DFT results

Crystal & Space group & Case & Method & Remark & log₁₀ solubility of He (He/host atomic ratio) at 100 °C & log₁₀ solubility of He (He/host atomic ratio) at 400 °C & log₁₀ solubility of He (He/host atomic ratio) at 800 °C \\
\hline
MoN & Pnma & interstitial He, under 1 bar of He, if no compound forms & RPBE on rescaled r²SCAN geometries & not checked against measurements; the defect's cell may have distorted, which slightly raises its energy & -71.1 & -42.6 & -29.3 \\
Pt & Fm-3m & He trapped at a vacancy, vacancies in equilibrium, under 1 bar of He, if no compound forms & RPBE on rescaled r²SCAN geometries & not checked against measurements; run without spin, though r2SCAN would give the crystal moments & -32.5 & -20.7 & -15.3 \\
cubic Ta (tantalum metal) & Im-3m & He trapped at a vacancy, 1 bar He, equilibrium vacancies, compound phases excluded & PBEsol on rescaled r²SCAN geometries & not checked against measurements & -72.1 & -42.4 & -28.6 \\